{"compound": "reduced-density amorphous InGaZnO₄ (ρ = 5.24 g cm⁻³)", "system": "O atom (bonded to 2 In and 1 Zn; 3.93 Å from the defect) at interstitial H (charge -1; as H on metal; nearest metals In at 1.9 Å, In at 2.1 Å, Ga at 3.1 Å, Zn at 3.3 Å and Zn at 3.5 Å)", "method": "HSE06 on r²SCAN geometries", "remark": "such values missed their lab check; a learned potential made the glass; usually not the lowest form at this charge", "¹⁷O quadrupolar coupling constant C_Q [MHz]": 6.38}